Simulation summary

formula & symmetry & system & functional & result \\
\hline
Mo6 Ta5 W1 & Immm & - & r²SCAN & a 4.531 Å; b-axis lattice constant 6.410 Å; lattice constant c 13.61 Å; ρ$_{calc}$ 13.98 g cm⁻³; nearest-neighbor distance averaged over all atoms 2.764 Å \\
Mo5 Nb1 Ta2 & I4/mmm & - & PBEsol & wavenumber of the lowest-lying optical phonon at the Brillouin zone centre (negative if imaginary) 127.1 cm⁻¹ \\
Mg3TiRh4 & P4/mmm & +1.2% uniaxial strain along [001] & LAK & average DOS within approximately ±0.2 eV of the Fermi level 0.347 states/eV per atom \\
Ca1 Cd3 O4 & Cmmm & - & PET-MAD-S 1.6 (machine-learned potential) & average volume per atom 13 Å^3/atom \\
TaTi3C2Si2 & Pmm2 & - & PBEsol & calculated VBM–CBM gap 0.0 eV \\
Mo1 N4 W3 & Cm & - & r²SCAN & average DOS within approximately ±0.4 eV of the Fermi level 0.529 states/eV per atom \\
Al1 Cu4 Y5 & P4/mmm & - & PET-OMat-S (machine-learned potential) & formation energy from the elements -0.3 eV/atom \\
HfTa3Zr4 & Cmmm & - & HSE06 & calculated VBM–CBM gap 0.0 eV \\